{"formula": "Si(110), with one H on each top Si atom", "case": "etch step (*Si)(*SiH)2SiH + HF(g) + NH3(g) → (*Si)(*SiH)2SiF + H2(g) + NH3(g) (HF replacing H, with NH3 as the proton's relay), 1.25 nm² cell", "xc": "r2SCAN+rVV10", "Si-F distance at the transition state (a bond that the reaction forms) [Å]": 1.69, "N-H distance at the transition state (a bond that the reaction forms) [Å]": 1.02, "H-H distance at the transition state (a bond that the reaction forms) [Å]": 1.11, "scissile F–H bond length in the transition structure [Å]": 2.42, "scissile N–H bond length in the transition structure [Å]": 1.20, "scissile Si–H bond length in the transition structure [Å]": 1.66}
{"formula": "low-cristobalite SiO2(101) carrying 4.9 single silanol (≡Si–OH) sites per nm²", "case": "etch step (*CH2)SiF2(CH3) + HF(g) + NH3(g) → *CH3 + NH3(g) + SiF3(CH3)(g) (HF breaking the last Si-C back bond, with NH3 as the proton's relay), in-plane cell area of 1.63 nm²", "xc": "r2SCAN+rVV10", "remark": "the saddle covers only a later part of the step", "Si-F distance at the transition state (a bond that the reaction forms) [Å]": 1.62, "N-H distance at the transition state (a bond that the reaction forms) [Å]": 1.02, "C-H distance at the transition state (a bond that the reaction forms) [Å]": 1.49, "scissile F–H bond length in the transition structure [Å]": 2.69, "scissile N–H bond length in the transition structure [Å]": 1.25, "scissile Si–C bond length in the transition structure [Å]": 2.46}
{"formula": "(0001) face of beta-Si3N4 carrying 6.0 NH2 and 6.0 NH groups per square nanometer", "case": "etch step (*N)2(*NH)SiF + HF(g) → (*N)2SiF2···*NH2 (HF adding across the Si-N back bond (to *NH); biaxially strained by -2%), in-plane cell area of 1.44 nm²", "xc": "r2SCAN+rVV10", "Si-F distance at the transition state (a bond that the reaction forms) [Å]": 2.28, "N-H distance at the transition state (a bond that the reaction forms) [Å]": 1.04, "scissile F–H bond length in the transition structure [Å]": 1.56, "lower bound on the magnitude of the TS imaginary frequency [cm^-1]": 258}
{"formula": "F-covered Si0.5Ge0.5(100) surface (2×1, 1 F on each dimer atom)", "case": "etch step (*Ge)(*GeF)(*Si)SiF + HF(g) → (*Ge)(*GeF)SiF2 + *SiH (HF breaking the Si-Si back bond), central Si, starting bonds to F/Si/Ge/Ge = 1.59/2.35/2.39/2.47 Å, dissociation of the 2.35 Å bond, 1.22 nm² per cell", "xc": "r2SCAN+rVV10", "remark": "one random arrangement of the alloy", "Si-F distance at the transition state (a bond that the reaction forms) [Å]": 1.85, "Si-H distance at the transition state (a bond that the reaction forms) [Å]": 1.99, "scissile F–H bond length in the transition structure [Å]": 1.05, "scissile Si–Si bond length in the transition-state geometry [Å]": 2.82, "lower bound on the magnitude of the TS imaginary frequency [cm^-1]": 485}